Calculated properties

LAU-type SiO2 at 220 K and 3 bar, Kr alone by PBE-D4 -> guest diffusion barrier 6.97 RT, log10(KH [mmol g⁻¹ bar⁻¹]) 3.18